DFT results

- amorphous HfO2 with 6.7 F per nm², tetrakis(dimethylamido)hafnium adsorbed, 1.19 nm² cell: transition-state theory on r2SCAN+rVV10 (remark: not checked against measurements; one patch of a glass that a learned potential made; the slab has a lower form) activation energy for molecular desorption from the Arrhenius equation at 250 °C 2.74 eV, log₁₀ of the Arrhenius prefactor for desorption of the intact molecule, in s⁻¹, at 250 °C 23.2, log10 k_des (k_des in s⁻¹) for desorption of the intact molecule at 150 °C -9.4, log10 k_des (k_des in s⁻¹) for desorption of the intact molecule at 250 °C -3.2, log10 k_des (k_des in s⁻¹) for desorption of the intact molecule at 350 °C 1.1, log10 k_des (k_des in s⁻¹) for desorption of the intact molecule at 450 °C 4.1
- bare ruthenium(0001), tris(tert-butoxy)(hydroxy)silane adsorbed on a full inhibitor layer of (dimethylamino)trimethylsilane (bound by SiMe3(NMe2) → SiC5H14N* + ½ H2; 1.9 per nm²), less one molecule per cell,, 1.57 nm² cell: transition-state theory on rev-vdW-DF2//r2SCAN+rVV10 (remark: not checked against measurements; with estimated vibrations) activation energy for molecular desorption from the Arrhenius equation at 250 °C 0.78 eV, log10 k_des (k_des in s⁻¹) for desorption of the intact molecule at 150 °C 10.4, log10 k_des (k_des in s⁻¹) for desorption of the intact molecule at 250 °C 12.2
- clean (100) surface of TiN, bis(ethylcyclopentadienyl)ruthenium adsorbed on a full inhibitor layer of imidazole (bound by imidazole → C3H3N2* + ½ H2; 3.9 per nm²), less one molecule per cell,, 1.78 nm² cell: transition-state theory on r2SCAN+rVV10 (remark: not checked against measurements; the inhibitors move aside, over an unknown barrier; with estimated vibrations) activation energy for molecular desorption from the Arrhenius equation at 250 °C 1.48 eV, log₁₀ of the Arrhenius prefactor for desorption of the intact molecule, in s⁻¹, at 250 °C 17.8, log10 k_des (k_des in s⁻¹) for desorption of the intact molecule at 150 °C 0.2, log10 k_des (k_des in s⁻¹) for desorption of the intact molecule at 250 °C 3.6, log10 k_des (k_des in s⁻¹) for desorption of the intact molecule at 350 °C 5.8
- bare tungsten(110), MoCl5 adsorbed on a full inhibitor layer of FC6H4NH2 (bound by FC6H4NH2 → C6H5NF* + ½ H2; 2.7 per nm²), less one molecule per cell,, 1.48 nm² cell: transition-state theory on optB88-vdW//r2SCAN+rVV10 (remark: not checked against measurements; with estimated vibrations) activation energy for molecular desorption from the Arrhenius equation at 400 °C 4.31 eV, log10 k_des (k_des in s⁻¹) for desorption of the intact molecule at 250 °C -22.9, log10 k_des (k_des in s⁻¹) for desorption of the intact molecule at 400 °C -13.6, log10 k_des (k_des in s⁻¹) for desorption of the intact molecule at 550 °C -7.8
- a-SiO2 slab with 4.1 surface OH per nm², H2O adsorbed on a full inhibitor layer of trimethoxy(phenyl)silane (bound by SiPh(OMe)3 + H* → SiC8H11O2* + CH4O; 2.1 per nm²), 1.45 nm² cell: transition-state theory on optB88-vdW//r2SCAN+rVV10 (remark: r2SCAN+rVV10 missed its lab check on layers' densities and losses; one patch of a glass that a learned potential made; the slab has a lower form) activation energy for molecular desorption from the Arrhenius equation at 250 °C 0.64 eV, log10 k_des (k_des in s⁻¹) for desorption of the intact molecule at 150 °C 8.9, log10 k_des (k_des in s⁻¹) for desorption of the intact molecule at 250 °C 10.3, log10 k_des (k_des in s⁻¹) for desorption of the intact molecule at 350 °C 11.3, log10 k_des (k_des in s⁻¹) for desorption of the intact molecule at 450 °C 12.0